gas-phase reaction AlCl2(NHiPr) → AlCl2 + NHiPr by a collision-limit estimate on CCSD(T)//PBE0-D3(BJ) (remark: not checked against measurements) -> upper-bound log10 k(p→∞) at 200 °C, with k in s⁻¹ -26.9, upper-bound log10 k(p→∞) at 300 °C, with k in s⁻¹ -18.7, upper-bound log10 k(p→∞) at 400 °C, with k in s⁻¹ -12.9
carbon-doped oxide (SiCOH) with one CH3 per Si (amorphous Si22C22O33H66 model), reaction Si-CH3 + NH3 → Si-NH2 + CH4 of one molecule with one Si-CH3 bond, one bond selected for low ETS, r = 1.84 Å, θ(Si–C–X) = 110°/111°/113°, nearest neighbors of attacked Si: 3 O and 1 C, of leaving C: 3 H and 1 Si by r2SCAN+rVV10 (remark: this method missed its lab check on reaction energies; the glass is a bond-switching model) -> Gibbs free energy of reaction at 25 °C with the byproduct released to the gas phase and each gas at 1 bar -0.70 eV, Gibbs free energy of reaction at 400 °C with the byproduct released to the gas phase and each gas at 1 bar -0.67 eV, Gibbs free energy of reaction at 900 °C with the byproduct released to the gas phase and each gas at 1 bar -0.62 eV
breithauptite (NiSb) (space group No. 194) by r2SCAN+SOC (remark: not checked against measurements) -> ballistic conductance per unit area across the (0001) plane 0.773 ×10¹⁵ S/m², ballistic conductance per unit area across the (10-10) plane 0.747 ×10¹⁵ S/m², ballistic conductance per unit area across the (11-20) plane 0.751 ×10¹⁵ S/m², ballistic conductance per unit area across the (10-11) plane 0.726 ×10¹⁵ S/m², orientation-averaged ballistic conductance per unit area 0.733 ×10¹⁵ S/m²
Y_W in a-WN, sample mean, one value per site by PBEsol on r2SCAN geometries (remark: not checked against measurements; a learned potential made the glass; sites were chosen for an easy hop of the host's atom) -> dopant–vacancy pair binding energy, adjacent W vacancy, positive if attractive 0.24 eV